Computed values

formula, symmetry, system, functional, computed E_g [eV], observed
ZnGeN2, I-42d, "+1% biaxial strain in the (001) plane, other dimensions held", DFT (LDA), 1.70, unstrained ZnGeN2 (Pna21): band gap = 3.3 eV (approximate value)
Al2Ga4PAs5, Pmm2, -, TASK, 2.23, -